Computed values

With ωB97M-V//ωB97X-D3(BJ), we obtain for loss of neutral Me-amd from Pt(OH)(Me-amd) by dissociative electron attachment in the gas phase, forming Pt(OH)⁻ (Me-amd: N,N'-dimethylacetamidinato) (remark: not checked against measurements) a thermochemical threshold energy at 0 K of 2.08 eV. Calculations on Al(C₂H₅)Cl on the Al-terminated (10-11) surface of Ni₂Al₃ with rev-vdW-DF2 (remark: this method missed its lab check) yield a formation energy (against Al(s), CH4(g), HCl(g) and H2(g)) of -0.93 eV. Calculations on the ligand dissociation step on Ir(100) (SiHOC(CF₃)(CHC(CF₃)(O))* → hfac* + SiH*) (hfac: hexafluoroacetylacetonate) with r2SCAN+rVV10//rev-vdW-DF2 (remark: the same calculation in rev-vdW-DF2 missed its lab check) yield an activation barrier from the adsorbed reactant of 0.44 eV. Calculations on CHNC* → CH* + CN* on the Sc/Si-terminated ScSi(010) surface (lattice parameters c < a < b) with RPBE//rev-vdW-DF2 (remark: not checked against measurements) yield a reaction energy (each species adsorbed separately) of -1.15 eV.